| compound | theory | remark | Schottky barrier Φ_n [eV] | Schottky barrier Φ_p [eV] |
|---|---|---|---|---|
| CdZnTe2(001)/PdIn interface | r2SCAN with HSE06 band edges | this method failed a lab check: a barrier's change between two contacts on one III–V crystal; this method failed a lab check: a barrier's change between two nitrides or other such compounds on Si or Ge | 0.68 | 0.80 |